Calculated properties

ZnGeN2 (P3m1), neutral nitrogen interstitial (N_i), 36-atom supercell / PBE+D3 (remark: doubtful) / net spin moment of the cell: 0.001 μB / largest spin moment on one atom: 0.000 μB
B20 RuSi, neutral silicon-on-ruthenium antisite defect (Si_Ru), 32-atom supercell / vdW-DF-C09 (remark: doubtful) / net spin moment of the cell: 0.107 μB / largest spin moment on one atom: 0.010 μB
K9Te3H2F (P-3m1), antimony dopant on a tellurium site (Sb_Te) (site 2 of 2), sublattice concentration 1/6 / WC / net spin moment of the cell: 1 μB / largest spin moment on one atom: 0.695 μB
YScTa2O8 (P2), fluorine dopant on an oxygen site (F_O) (next to 1 Ta), sublattice concentration 1/16 / GGA-PBE / net spin moment of the cell: 1 μB / largest spin moment on one atom: 0.449 μB